Computed values

formula, functional, remark, distance to the nearest Al atom (at the easiest hop's saddle) [Å], height above the clean surface's outermost atom (at the easiest hop's saddle) [Å], magnitude of its Hirshfeld spin moment (at the easiest hop's saddle) [μB]
single W adatom on 3% biaxially tensile-strained Al(111), r2SCAN+rVV10, functionals disagree on its spin, 2.43, 1.55, 2.02